Calculated properties

Within rSCAN, BaCaZn2Ge2 (P-3m1) is found to have a density of states within about 0.2 eV of the Fermi energy of 0.167 states/eV per atom.
trigonal Al₂LaSi₂ (P3̄m1) ((0001)-plane biaxial strain: +2%) was studied in HSE06, where its density of states within about 0.2 eV of the Fermi energy equals 0.315 states/eV per atom, its energy difference ΔE with respect to the unstrained lattice equals 7.000 meV atom⁻¹ and its mean in-plane stress σ∥ (positive = tensile) equals 2.509 GPa.